Compound, Space group, Method, Magnetic moment per atom [Bohr magnetons per atom]
orthorhombic S3SbSc, "Pnma, no. 62", r2SCAN meta-GGA, 0.0
WO3, P21/c, r2SCANh, 0.0